First-principles data

CHGNet 0.3.0 (machine-learned potential) gives MnBiFeRuO6 (R3) (remark: not the ground state; doubtful: the cell and its end members may not have kept one structure) an energy of mixing from MnBiFe2O6 and MnBiRu2O6 in the R3 structure of -38.68 meV/atom.